Formula & System & Method & Indium–arsenic separation along the bond to the leaving group [Å] & Magnitude of the imaginary wavenumber [cm⁻¹] \\
\hline
TS1 of the acid hydrolysis, with H$_3$O⁺ in aqueous solution, of the In-As bond linking In(OH)$_2$(H$_2$O) and AsH$_2$ in an InAs cluster model & no further explicit waters, etchant at 1 mol/L, hydrolysis; at this point: 2 H transfers & B3LYP-D4/C-PCM & 2.576 & 1126 \\